## triclinic silver(I) disulfate (P-1, #2)
hybrid DFT (HSE06) results
calculated direct gap Eg^dir: 4.55 eV
bandgap calculated with spin–orbit coupling (SOC): 4.16 eV

## NbPt4Zn3 (P4/mmm)
DFT (r2SCAN) results
stiffness matrix element C11: 355 GPa
stiffness matrix element C12: 108 GPa
stiffness matrix element C13: 168 GPa
stiffness matrix element C33: 261 GPa
stiffness matrix element C44: 98.4 GPa
stiffness matrix element C66: 63.0 GPa

## VNiRuIr (Pmmm)
DFT (r2SCAN) results
stiffness matrix element C11: 406 GPa
stiffness matrix element C12: 238 GPa
stiffness matrix element C13: 234 GPa
stiffness matrix element C22: 466 GPa
stiffness matrix element C23: 187 GPa
stiffness matrix element C33: 479 GPa

## rhombohedral InNbF6 (R-3m, #166)
DFT (r2SCAN) results
stiffness matrix element C11: 37.6 GPa
stiffness matrix element C12: 20.3 GPa
stiffness matrix element C13: 10.2 GPa
stiffness matrix element C33: 26.3 GPa
stiffness matrix element C44: 3.2 GPa
stiffness matrix element C14: -0.3 GPa

## monoclinic KSrBP2O8 (Cc, #9)
DFT (r2SCAN) results
electron DOS effective mass: 0.54 mₑ
CB effective density of states at room temperature: 1e+19 per cm³
energy separation between the two lowest conduction bands: 1.59 eV
effective hole mass: 23 mₑ
mh* (DOS): 17 mₑ
valence band effective density of states Nv at room temperature: 1.7e+21 per cm³

## tetragonal ScZrCu4Al2 (P4/mmm, #123)
DFT (r2SCAN) results
formation energy: -0.43 eV/atom

## orthorhombic ZrOsSi (Pnma, #62)
DFT (r2SCAN) results
B0: 215 GPa

## tetragonal MgNb2Pt9 (P4/mmm, #123)
DFT (r2SCAN) results
minimum niobium–platinum bond distance d_min: 2.71 Å
nearest-neighbour Pt–Pt distance: 2.78 Å
minimum magnesium–platinum bond distance d_min: 2.80 Å

## hexagonal Y3IrGa3Sn2 (P-62m, #189)
DFT (r2SCAN) results
plasma energy: 3.06 eV
square root of the mean-square Fermi velocity: 5.91 ×10⁵ m/s
ρ·λ: 31.6 ×10⁻¹⁶ Ω m²
smallest principal plasma frequency: 2.94 eV
maximum Drude plasma frequency: 3.30 eV
figure of merit ρλ along the optimal transport axis: 24.3 ×10⁻¹⁶ Ω m²

## orthorhombic chromium(III) molybdate
r2SCAN+U results
electron m* (∥ b): 2.4 mₑ
electron effective mass along c: 22 mₑ

## monoclinic KLa5V2O13 (C2/m, #12)
r2SCAN shifted to the HSE06 gap results
b-axis refractive index at 589 nm: 2.00
refractive index along a* (λ = 589 nm): 2.01
refractive index along the c axis at 589 nm: 2.03

## monoclinic C5H6N4OS (C2/c, #15)
r2SCAN+rVV10 results
C 2p PDOS per atom integrated over occupied states: 2.3
band center ε_2p − E_VBM of occupied C states: -6.05 eV
H 1s PDOS per atom integrated over occupied states: 0.5
band center ε_1s − E_VBM of occupied H states: -7.45 eV
O 2p PDOS per atom integrated over occupied states: 5.0
band center ε_2p − E_VBM of occupied O states: -4.41 eV